First-principles data

At the LAK level, ReMoS$_2$Te$_2$ [P3m1, no. 156] shows an electronic density of states near the Fermi level (within about 0.2 eV) of 0.502 states/eV per atom.
According to DFT-PBE, FeCoF$_4$ [Cmmm, no. 65] has a volume of 12.2 Å3/atom.
According to PET-MAD-S 1.6 (machine-learned potential), ordered In$_{0.5}$Al$_{0.5}$N [P3m1, no. 156] (-2% (10$\bar{1}$0) biaxial strain) has an E$_{strain}$ of 10.87 meV/atom and a ⟨σ$_∥$⟩ (tension positive) of -6.899 GPa.
According to DFT-PBEsol, MgCd$_3$ZnTe$_5$ [Cm, no. 8] (+2% (001) biaxial strain, out-of-plane dimension fixed) has a m$_h$* (harmonic average over directions) of 0.198 m_e, an E$_{strain}$ of 6.703 meV/atom and a ⟨σ$_∥$⟩ (tension positive) of 1.705 GPa.
According to DFT-PBE, BeCdSi2P4 [I-4] has a static dielectric constant κ of 12.3.
According to RPBE, Nb$_3$V$_2$N$_5$ [C2/m, no. 12] (remark: not the ground state) has a magnetic moment per atom of 0.21 μ_B/atom.
At the DFT-PBEsol level, AgCuMn$_2$Sb$_2$ [P$\bar{4}$m2, no. 115] (-0.75% (001) biaxial strain) shows a magnetic moment per atom of 0.00 μ_B/atom.
According to HSE06@PBE, palmierite-type Ba$_3$Nb$_2$O$_8$ [R$\bar{3}$m, no. 166] has a calculated band gap of 6.12 eV.
At the DFT (LDA) level, Fe$_2$PtPd [Cmmm, no. 65] shows an electronic density of states near the Fermi level (within about 0.2 eV) of 0.672 states/eV per atom, a ⟨v$_F$⟩ of 4.263 10⁵ m/s, a degree of spin polarisation around E$_F$ of -43.96 % and a largest on-site spin moment of 2.863 Bohr magnetons.
At the GW (G0W0 from PBE) level, W2Mo2S3Te5 [Pm] shows a calculated band gap of 1.06 eV.
At the PW91 level, spinel lithium zinc niobate (+1.6% uniaxial deformation along [001]) shows a calculated band gap of 2.99 eV.
According to DFT-PBE, zinc-blende ZnTe (+3% (001) biaxial strain, out-of-plane dimension fixed) has an E$_{strain}$ of 15.22 meV/atom and a ⟨σ$_∥$⟩ (tension positive) of 2.561 GPa.